With PET-OMAD-S (machine-learned potential), we obtain for Zr2TaNbGe2 (Immm) (-1.2% biaxial strain in the (001) plane) an energy relative to the unstrained structure of 4.719 meV/atom and a mean in-plane normal stress in the tension-positive convention of -3.519 GPa.
With GGA-PBEsol, we obtain for ordered Cd0.5Zn0.5Te (R3m, no. 160) (biaxial ε_∥ = -3%, (0001) plane) an energy relative to the unstrained structure of 15.49 meV/atom and a mean in-plane normal stress in the tension-positive convention of -2.696 GPa.
With modified Tersoff (force field), we obtain for Si (Ia-3, no. 206) (uniaxial [001] strain of +3.6%, laterally clamped) an energy relative to the unstrained structure of 5.498 meV/atom and a uniaxial stress (tension positive) of 2.617 GPa.
Calculations on α-PbO (uniaxial [110] strain of +2%, laterally clamped) with rVV10 yield an energy relative to the unstrained structure of 3.023 meV/atom and a uniaxial stress (tension positive) of 2.290 GPa.
Calculations on SnGe4Si7 (Cm, no. 8) (biaxial ε_∥ = -2%, (010) plane) with r²SCAN yield an energy relative to the unstrained structure of 11.30 meV/atom and a mean in-plane normal stress in the tension-positive convention of -4.171 GPa.
Calculations on Ag7Al (Fmmm) (+1.5% shear strain between [010] and [100]) with EAM (force field) yield an energy relative to the unstrained structure of 0.537 meV/atom and a shear component of the stress tensor of 0.673 GPa.
With r2SCAN+rVV10, we obtain for MoO3-II (P21/m, no. 11) (-3% axial strain in the [100] direction) an energy relative to the unstrained structure of 6.570 meV/atom and a uniaxial stress (tension positive) of -5.770 GPa.
Calculations on intermetallic Ti3MnPd4 (P4/mmm, no. 123) (biaxial ε_∥ = -0.8%, (001) plane) with PET-OMat-S (machine-learned potential) yield an energy relative to the unstrained structure of 0.739 meV/atom and a mean in-plane normal stress in the tension-positive convention of -0.968 GPa.
With GGA-PBEsol, we obtain for AlIn3SbP2As (Ima2, no. 46) (biaxial ε_∥ = -2%, (001) plane) an energy relative to the unstrained structure of 5.648 meV/atom and a mean in-plane normal stress in the tension-positive convention of -1.707 GPa.
With SevenNet-0+D3(BJ) (machine-learned potential), we obtain for SnGeSSe3 (P3m1, no. 156) (biaxial ε_∥ = +1.6%, (0001) plane) an energy relative to the unstrained structure of 3.963 meV/atom and a mean in-plane normal stress in the tension-positive convention of 1.674 GPa.
With MACE-MPA-0 (machine-learned potential), we obtain for intermetallic TiMo5Ir2 (P-4m2, no. 115) (uniaxial [100] strain of +4.5%, laterally clamped) an energy relative to the unstrained structure of 31.14 meV/atom and a uniaxial stress (tension positive) of 13.74 GPa.
Calculations on Ni2Si (Pnma) (+1% uniaxial strain along [010]) with PET-OMat-S (machine-learned potential) yield an energy relative to the unstrained structure of 0.710 meV/atom and a uniaxial stress (tension positive) of 1.903 GPa.
Calculations on ZnCdHg3S2Te3 (Pm) (+1% biaxial strain in the (001) plane) with r²SCAN yield an energy relative to the unstrained structure of 1.386 meV/atom and a mean in-plane normal stress in the tension-positive convention of 0.786 GPa.
Calculations on the barium manganese osmium oxide BaMnOsO6 (P312, no. 149) (-4.5% (0001) biaxial strain, out-of-plane dimension fixed) with GGA-PBEsol (remark: doubtful) yield an energy relative to the unstrained structure of 63.43 meV/atom and a mean in-plane normal stress in the tension-positive convention of -16.73 GPa.
Calculations on Ga4BPAs4 (Imm2, no. 44) (biaxial ε_∥ = +1%, (100) plane) with GFN1-xTB (tight binding) yield an energy relative to the unstrained structure of 1.900 meV/atom and a mean in-plane normal stress in the tension-positive convention of 1.403 GPa.
Calculations on rhombohedral FeLaO3 (+1% axial strain in the [11-20] direction) with SevenNet-0 (machine-learned potential) (remark: doubtful: the cells may differ in a second way, such as a distortion that only some of them made, so their differences needn't come from the stated change) yield an energy relative to the unstrained structure of 0.658 meV/atom.